DFT results

gas-phase dissociative ionization e⁻ + Se(OMe)2 → Se(OMe) + OCH3⁺ (rearranged) + 2 e⁻ by PBE0-D3(BJ)//ωB97X-D3(BJ) (remark: not checked against measurements) -> thermochemical reaction threshold ΔE(0 K) 9.64 eV
H⁻ formation from gaseous AsH(SiH$_{3}$) by electron-induced ion-pair dissociation, leaving a rearranged As(SiH$_{3}$)⁺ fragment by ωB97M-V//ωB97X-D3(BJ) (remark: not checked against measurements) -> thermochemical reaction threshold ΔE(0 K) 10.38 eV
cubic purple plague [Fm$\bar{3}$m], N bound to the Al vacancy, N next to 4 Al, one Au atom moved from its own site to a site of Al by r²SCAN -> minimum N-Al distance 1.89 Å, N–vacancy distance (vacancy on the nearest ideal Au site) 1.09 Å
β-gallium(III) oxide, iron at an interstitial site, charge +1, 3 unpaired electrons, no free-carrier scattering, 1e20 defects/cm³, axes b < c < a by PBEsol (partly with r²SCAN force constants) + T-matrix and Boltzmann transport (remark: the same calculation in r2SCAN missed its lab check on dopants that give free carriers; the defect's scattering is probably a little low; leaves out scattering by the defect's spin or reorientation; rough, as an atom is too loosely held to be harmonic) -> a-axis phonon thermal conductivity at 300 K 9.70 W/(m·K), b-axis lattice thermal conductivity κ$_{lat}$ at 300 K 16.0 W/(m·K), κ$_{ph}$ (⊥ ab, T = 300 K) 12.7 W/(m·K)
cubic iridium [Fm$\bar{3}$m], freestanding [110]-oriented nanowire, 1.69 nm in diameter,, 43 atoms per repeat by r²SCAN -> mean change in bond length after relaxation, relative to the as-cut structure -1.0 %, maximum wire width measured from nucleus to nucleus 16.0 Å
vitreous LaAlO$_{3}$, reaction La-O + NH3 → La-NH2 + H-O of one molecule with one La-O bond, mean over 3 typical bonds by r²SCAN+rVV10 (remark: barely checked against measurements; a learned potential made the glass; probably about 0.2 eV too low, to judge by coupled cluster on molecules; the search is unsure in glasses with a metal; at some sites the attacked bond doesn't fully break; at some sites a higher saddle may lie on the way) -> TS energy (relative to the isolated molecule and bare glass) 1.81 eV
gas-phase reaction Al(CH2CHCH2)(N(CH3)2)2 → Al(CH2CHCH)(N(CH3)2) + HN(CH3)2 by CCSD(T)//PBE0-D3(BJ) (remark: not checked against measurements) -> heat of reaction, ΔH, at 298 K 166.2 kJ mol⁻¹
α-quartz SiO2 [P3221], Al on Si's site next to Ge on Si's site, charge 0, spin 1/2, about C1 symmetry, nucleus: O with 1 Si at 1.60 Å and 1 Al at 1.71 Å, 2.63 Å from the atom with the most spin by r²SCAN on HSE06 geometries (remark: HSE06, which gave the structure, may spread the hole too far; in a test radical the isotropic part was over 25% off the all-electron value) -> ¹⁷O Fermi contact term -25.9 MHz, anisotropic part b of the ¹⁷O hyperfine interaction (A∥ = a$_{iso}$ + 2b) -29.8 MHz
monoclinic (P21/c) ZrO2, clamped to the polar phase's (001) plane at +2% biaxial strain, in its own lowest orientation by GGA-PBEsol (remark: not checked against measurements) -> ΔE relative to the polar Pca2_1 film -83.5 meV per formula unit
amorphous In-Zn oxide (In:Zn = 1:3), O atom (bonded to 2 In and 2 Zn; to 3 In and 2 Zn without the defect; 3.80 Å from the defect) at interstitial H (charge -1; as a hydroxyl; nearest metals Zn at 2.2 Å, Zn at 2.4 Å, Zn at 2.4 Å, In at 2.6 Å and Zn at 2.7 Å) by HSE06 on r²SCAN geometries (remark: such values missed their lab check; a learned potential made the glass; it may ionize in a larger cell; metals trap two of the electrons, and in HSE06 such forms are almost never as stable as charge +1; includes a lasting rearrangement of the glass) -> ¹⁷O quadrupole coupling constant (C_Q) -1.83 MHz
pristine anatase TiO$_{2}$(101), ordered monolayer of the thiol C18H38S (R-SH → RS* + H*, R = octadecyl, H* on a surface anion), 5.17 molecules per nm², 2 per cell by r²SCAN+rVV10 on rev-vdW-DF2 geometries (remark: this kind of calculation missed its lab check; such changes were mostly too negative; not every molecule is bonded to the surface; protons moved, so the layer isn't quite the equation's product) -> work function shift ΔΦ on coating (vacuum-level step, excluding band bending) -1.43 eV
hexagonal yttrium [P6$_{3}$/mmc], extrinsic stacking fault (ESF) on (0001) by r²SCAN (remark: rough) -> normal displacement across the fault (positive for expansion) 0.18 Å
gaseous PBr3, name: phosphorus tribromide by ωB97X-D3(BJ) -> charge on the P atom from Hirshfeld population analysis (HPA) 0.18 e, partial charge per Br atom (Hirshfeld) -0.06 e
Si(100)-2×1 surface saturated with H–Si–Si–OH dimers, all oriented the same way within a row, C atom (in C7H6O; bonded to 3 C) of reacted benzaldehyde (inserted into a surface Si-Si bond), coverage 0.85 per nm² by r²SCAN ΔSCF on r²SCAN+rVV10 geometries (remark: its lab check passed, but had no case like this; other products may be lower) -> BE(C 1s) relative to E$_{vac}$ of the surface prior to adsorption (single-line experimental calibration) 289.09 eV
P42/mnm phase of SnO$_{2}$ containing 1.7×10²¹ molybdenum atoms per cm³ in place of 6.25% of its tin atoms, periodic array of neutral dopants, at the undoped r2SCAN lattice, no spin-orbit coupling by r²SCAN (remark: not checked against measurements; dopant states pin the Fermi level, so the carrier count is an estimate) -> Fermi level position with respect to the conduction band edge (E$_{F}$ − E$_{c}$) 0.198 eV
hexagonal hafnium [P6$_{3}$/mmc], vacancy-trapped hydrogen, H next to 3 Hf by r²SCAN -> lowest of the three local vibrational mode energies of H (host atoms fixed) 94 meV, ħω_2 of H in the frozen host (ω$_{1}$ ≤ ω$_{2}$ ≤ ω$_{3}$) 128 meV, energy of the highest of the three local vibrational modes of H in a frozen host lattice 180 meV
OH-terminated amorphous Al$_{2}$O$_{3}$ (7.2 OH nm⁻²), trimethylgallium adsorbed on a full inhibitor layer of (dimethylamino)trimethylsilane (bound by SiMe3(NMe2) + H* → SiC3H9* + C2H7N; 2.7 per nm²), less one molecule per cell,, 1.11 nm² cell by rev-vdW-DF2//r²SCAN+rVV10 (remark: not checked against measurements; one patch of a glass that a learned potential made; the slab has a lower form) -> molecular adsorption energy (negative if bound) -1.06 eV
a-SiC:H with 42 at.% H (modeled as Si$_{40}$C$_{44}$H$_{60}$), reaction Si-C + HF → Si-F + H-C of one molecule with one Si-C bond, at one 1.9 Å bond picked for a low transition state, with the attacked Si bonded to 4 C, and the leaving C to 4 Si at angles of 84°, 104° and 136° to the bond, in the product by r²SCAN+rVV10 (remark: the glass is a bond-switching model) -> Si–C distance (attacked atom to leaving atom) 3.04 Å, Si–F_mol distance at the attacked Si 1.66 Å, distance d(F–H) between the molecule's F and the H being transferred 1.95 Å, distance between the leaving C and the transferred H 1.09 Å
a free-standing (011) film of 8 cation layers cut from polar orthorhombic (Pca21) HfO2, polar axis c, with 1 H2O taken up on each face and 1 × (H⁺ taken off on the positive face and H⁺ added on the negative face) per 37 Å² cell by LDA on r²SCAN+rVV10 geometries (remark: not checked against measurements; rough, as the bare film leaves this phase) -> H$_{2}$O adsorption energy per cell relative to the bare film (negative = favorable) -3.439 eV
NiI_ads → Ni_ads + I_ads on the (111) surface of nickel by r²SCAN+rVV10//rev-vdW-DF2 (remark: the same calculation in rev-vdW-DF2 missed its lab check) -> transition-state energy relative to the adsorbed reactant 0.13 eV
AlN(10$\bar{1}$0) surface with each top-layer Al capped by one NH$_{2}$ and each top-layer N by one H, band of the antisymmetric Hf-N stretch of N bonded to two C and Hf (mixed with the rock of CH3 bonded to N; one mode per cell) at the reacting site after the step N-H* + Hf(NMe2)4 → N-Hf(NMe2)3* + HNMe2, 0.9 nm² cell by rev-vdW-DF2 (remark: not checked against measurements; the product may have lower forms; less sure, as it couples to atoms that were held) -> I$_{IR}$ per cell (E ⊥ surface) 0.0 km/mol
self-trapped holes (peroxide, charge state +2) in amorphous In-Ga-O (In:Ga = 3:1), on atoms within a few Å of an O site at the top of the valence band, originally bonded to In at 2.03 Å, In at 2.05 Å, In at 2.21 Å by HISS (remark: a learned potential made the glass; not checked against measurements, and a related check on crystals missed; one site in one model) -> transition level (+2/0) below E$_{c}$ 1.65 eV, transition level (+2/0) above E$_{v}$ 1.55 eV
HfO$_{2}$ + 12.5 at.% Sc + 12.5 at.% Nb (cation basis), orthorhombic Pbca, antipolar, stress-free, one quasi-random Hf24Sc4Nb4O64 cell by r²SCAN+rVV10 (remark: not checked against measurements) -> min(a$_{pc}$, b$_{pc}$, c$_{pc}$) 4.966 Å, intermediate edge length of the pseudocubic cell 5.031 Å, longest cell edge in the pseudocubic setting 5.199 Å
amorphous phase of InGaZnO$_{4}$ (3 K/ps quench), O atom (of a hydroxyl; neighbours Zn at 2.07 Å (which has 4 O), In at 2.22 Å (6 O), In at 2.29 Å (6 O); H at 0.975 Å; 0.97 Å from the defect) at interstitial H (charge -1; as a hydroxyl; nearest metals Zn at 2.3 Å, Zn at 2.5 Å, In at 2.6 Å, In at 2.6 Å and Ga at 3.0 Å) by r²SCAN (remark: not checked against measurements; a learned potential made the glass; it may ionize in a larger cell; metals trap two of the electrons, and in HSE06 such forms are almost never as stable as charge +1; without the cell's charged background, about 0.2 eV higher per unit of positive charge; with the core hole its sign may differ) -> initial-state contribution to the O 1s binding energy shift from the average over O atoms in the defect-free film 1.36 eV, initial-state O 1s core-level binding energy shift relative to the same atom in the defect-free structure 1.61 eV
oxygen vacancy near the a-SiO$_{2}$/a-InGaZnO$_{4}$ interface (model 2), 5.4 Å into the amorphous SiO2 from interface 1, total charge 0, reaction: Si-Si + HF → Si-F + H-Si by r²SCAN+rVV10 + transition-state theory with a kT/h prefactor (remark: one path at one site in one model; not checked against measurements) -> log10(k$_{f}$/s⁻¹) with zero-point energy correction at 125 °C -10.3, log10(k$_{f}$/s⁻¹) with zero-point energy correction at 400 °C -0.6, log10 k$_{r}$ (s⁻¹, ZPE-corrected, T = 125 °C) -22.0, log10 k$_{r}$ (s⁻¹, ZPE-corrected, T = 400 °C) -7.5
orthorhombic Li$_{2}$Tl [Cmcm], r2SCAN structure, axes a < c < b by r²SCAN -> (ρ₀λ)_a, constant mean free path 15.0 ×10⁻¹⁶ Ω m², ρ₀λ product along b (constant mean free path approximation) 19.9 ×10⁻¹⁶ Ω m², ρλ along the c axis at constant λ 11.4 ×10⁻¹⁶ Ω m², ρ·λ (constant-MFP model, with ρ taken as 3/Tr σ) 14.6 ×10⁻¹⁶ Ω m²
the reaction BHOH* → BOH* + H* on Mo(321) by RPBE//rev-vdW-DF2 (remark: not checked against measurements) -> reaction energy relative to isolated adsorbed species, without coadsorbate interactions -0.36 eV
Ru substituting for Al at the Σ5 (310)[001] symmetric tilt grain boundary in CsCl-type NiAl, 1.29 solute atoms per nm² by LAK + Landauer transport (remark: the same calculation in r2SCAN missed its lab check on pure metals' clean boundaries; may not be converged) -> change in specific resistance relative to the clean grain boundary 0.188 fΩ m², specific resistance 0.783 fΩ m², average probability of electron reflection 43.9 %, Landauer G/A 0.5602 ×10¹⁵ S/m²
monoclinic (P21/c) Hf0.5Zr0.5O2 with Al on 12.5% of the cation sites, Ge on 6.25% of the cation sites and compensating vacancies on 3.12% of the O sites, stress-free, one quasi-random Hf13Zr13Al4Ge2O62 cell by r²SCAN+rVV10 (remark: not checked against measurements; the polar phase is strongly distorted) -> total energy relative to the ferroelectric orthorhombic phase (Pca21) -63.5 meV per formula unit
gas-phase dissociative ionization e⁻ + MoO2(NMe2)2 → MoO(NMe2)2⁺ + O + 2 e⁻ by B2GP-PLYP-D3(BJ)//ωB97X-D3(BJ) (remark: not checked against measurements) -> thermochemical reaction threshold ΔE(0 K) 13.03 eV
gas-phase reaction Ge(tfac)2 → Ge(tfac) + tfac, tfac: trifluoroacetylacetonato by PBE0-D3(BJ) (remark: not checked against measurements) -> ΔH$_{diss}$(298 K) of the bond 318.4 kJ mol⁻¹, reaction entropy ΔS$_{r}$ (298 K, 1 bar) 210 J/(mol K)
cubic PtAl [P2$_{1}$3], aluminum on the platinum site by r²SCAN -> point-defect relaxation volume from a 216-site supercell calculation 3.5 Å³, separation between the defect atom and its nearest Al neighbour 2.66 Å, displacement of the Al defect atom from its site center 0.07 Å